{"formula": "Tm5Ge3C", "sg": "P6_3/mcm, No. 193", "xc": "DFT (r2SCAN)", "formation energy [eV/atom]": -0.89}
{"formula": "CuMoO4 (copper molybdate)", "sg": "P-1, No. 2", "xc": "r2SCAN+U", "number of 3d electrons per copper atom in filled states": 9.2, "DOS-weighted average of E − E_VBM over occupied Cu 3d states [eV]": -3.22, "number of 4d electrons per molybdenum atom in filled states": 3.3, "DOS-weighted average of E − E_VBM over occupied Mo 4d states [eV]": -4.17, "number of 2p electrons per oxygen atom in filled states": 4.8, "DOS-weighted average of E − E_VBM over occupied O 2p states [eV]": -2.67}
{"formula": "Sr4SbAs", "sg": "P4/mmm", "xc": "r2SCAN+rVV10", "remark": "metallic, and in good metals electrons carry most of the heat", "κ_e at 300 K (Wiedemann–Franz, r2SCAN) [W/(m K)]": 23, "Pugh's ratio B/G": 1.81, "longitudinal sound velocity v_L [km/s]": 3.75, "S-wave velocity V_S [km/s]": 2.12, "mean sound velocity v_m [km/s]": 2.35, "Debye temperature θ_D [K]": 211, "lower limit of lattice thermal conductivity [W/(m K)]": 0.40}
{"formula": "Pt4AuZn", "sg": "P4/mmm, No. 123", "xc": "DFT (r2SCAN)", "Bader partial charge averaged over Pt sites [e]": -0.18, "Bader partial charge averaged over Au sites [e]": 0.05, "Bader partial charge averaged over Zn sites [e]": 0.68}
{"formula": "CaIrP", "sg": "P2_13, No. 198", "xc": "DFT (r2SCAN)", "volume per atom [A^3/atom]": 19.7}
{"formula": "In2O3", "sg": "R3m", "xc": "r2SCAN shifted to the HSE06 gap", "computed onset energy in excess of the band gap E_g [eV]": 0.50, "energy at which direct absorption first reaches 10 per micrometre [eV]": 3.33, "optical absorption coefficient for vertical transitions at a wavelength of 589 nm [per μm]": 0.00, "ideal solar conversion efficiency of a 0.5 micron thick PV cell without phonon-assisted absorption [%]": 8.9}
{"formula": "Ta4VRu5", "sg": "P4/mmm, No. 123", "xc": "DFT (r2SCAN)", "Bader partial charge averaged over Ta sites [e]": 1.17, "Bader partial charge averaged over V sites [e]": 1.15, "Bader partial charge averaged over Ru sites [e]": -1.16}
{"formula": "RbInW2O8", "sg": "P-3m1, No. 164", "xc": "DFT (r2SCAN)", "In NQCC (absolute value) [MHz]": 37.1, "highest-frequency In NQR line [MHz]": 6.18, "EFG tensor eigenvalue V_zz for W [×10²¹ V/m²]": 3.82, "W-site field-gradient asymmetry parameter": 0.00}
{"formula": "Ta2RuRh", "sg": "I4/mmm, No. 139", "xc": "DFT (r2SCAN)", "mean Ta Bader volume [Å^3]": 13.7, "mean Ru Bader volume [Å^3]": 18.0, "mean Rh Bader volume [Å^3]": 17.6}
{"formula": "NaMnNpBr6", "sg": "P-31c, No. 163", "xc": "r2SCAN+U", "DOS-weighted average of E − E_VBM over occupied Br 4p states [eV]": -2.41}
{"formula": "NaYZnCl6", "sg": "P-31c, No. 163", "xc": "r2SCAN+rVV10", "number of 4d electrons per yttrium atom in filled states": 1.6, "number of 3d electrons per zinc atom in filled states": 10, "DOS-weighted average of E − E_VBM over occupied Zn 3d states [eV]": -4.66, "number of 3p electrons per chlorine atom in filled states": 5.6, "DOS-weighted average of E − E_VBM over occupied Cl 3p states [eV]": -1.22}
{"formula": "RbAgYBr5", "sg": "C2/c, No. 15", "xc": "hybrid DFT (HSE06)", "computed electronic band gap [eV]": 4.25}
{"formula": "KTi2Cl7", "sg": "P2_1/m, No. 11", "xc": "r2SCAN+U+rVV10", "number of 3p electrons per potassium atom in filled states": 6.0, "DOS-weighted average of E − E_VBM over occupied K 3p states [eV]": -13.08, "number of 3d electrons per titanium atom in filled states": 2.4, "DOS-weighted average of E − E_VBM over occupied Ti 3d states [eV]": -2.40, "number of 3p electrons per chlorine atom in filled states": 5.5, "DOS-weighted average of E − E_VBM over occupied Cl 3p states [eV]": -3.04}
{"formula": "Ca3Ag2Au2", "sg": "Cmmm, No. 65", "xc": "DFT (r2SCAN)", "Ca 3d PDOS at E_F (states/eV/Ca atom)": 0.45, "Ag 4d PDOS at E_F (states/eV/Ag atom)": 0.027, "Au 5d PDOS at E_F (states/eV/Au atom)": 0.042}
{"formula": "schafarzikite (FeSb2O4)", "xc": "r2SCAN+U", "mass density [g/cm^3]": 5.40, "experiment": "density = 5.53 g/cm³ (schafarzikite, single crystal)"}
{"formula": "NiIr2Pt", "sg": "I-4m2, No. 119", "xc": "DFT (r2SCAN)", "R at λ = 450 nm [%]": 74, "R at λ = 550 nm [%]": 75, "R at λ = 633 nm [%]": 75, "R at λ = 650 nm [%]": 75}
{"formula": "InGa3", "sg": "P6_3/mmc, No. 194", "xc": "DFT (r2SCAN)", "Ga NQCC (absolute value) [MHz]": 4.20, "highest-frequency Ga NQR line [MHz]": 2.17}
{"formula": "ScRuIn2", "sg": "Cmcm, No. 63", "xc": "DFT (r2SCAN)", "N(E_F) [per eV per atom]": 0.41}
{"formula": "RhPu2N2", "sg": "I4/mmm", "xc": "DFT (r2SCAN)", "minimum rhodium–nitrogen bond distance d_min [angstrom]": 2.09, "minimum plutonium–nitrogen bond distance d_min [angstrom]": 2.31}
{"formula": "Au4GaAl", "sg": "P2_1/c, No. 14", "xc": "DFT (r2SCAN)", "minimum gold–gallium bond distance d_min [angstrom]": 2.58, "minimum gold–aluminum bond distance d_min [angstrom]": 2.61}
{"formula": "AgCuPuS3", "sg": "P-1", "xc": "DFT (r2SCAN)", "Bader partial charge averaged over Ag sites [e]": 0.44, "Bader partial charge averaged over Cu sites [e]": 0.55, "Bader partial charge averaged over Pu sites [e]": 1.87, "Bader partial charge averaged over S sites [e]": -0.95}
{"formula": "Pr5C2Cl9", "sg": "P-1, No. 2", "xc": "DFT (r2SCAN)", "number of 5d electrons per praseodymium atom in filled states": 1.8, "number of 2p electrons per carbon atom in filled states": 3.1, "DOS-weighted average of E − E_VBM over occupied C 2p states [eV]": -2.73, "number of 3p electrons per chlorine atom in filled states": 5.4, "DOS-weighted average of E − E_VBM over occupied Cl 3p states [eV]": -4.57}
{"formula": "HfRhPtIn", "sg": "F-43m", "xc": "DFT (r2SCAN)", "plasma energy [eV]": 5.20, "rms Fermi velocity ⟨v_F²⟩^(1/2) [×10⁵ m/s]": 5.92, "resistivity–mean free path product (ρλ) [×10⁻¹⁶ Ω m²]": 11.0}
{"formula": "AgNpO2(SeO3) (silver neptunyl(V) selenite)", "sg": "P-1, No. 2", "xc": "DFT (r2SCAN)", "elastic modulus c24 [GPa]": -0.7, "elastic modulus c25 [GPa]": 1.9, "elastic modulus c26 [GPa]": 4.4, "elastic modulus c34 [GPa]": 0.7, "elastic modulus c35 [GPa]": 8.7, "elastic modulus c36 [GPa]": -1.0}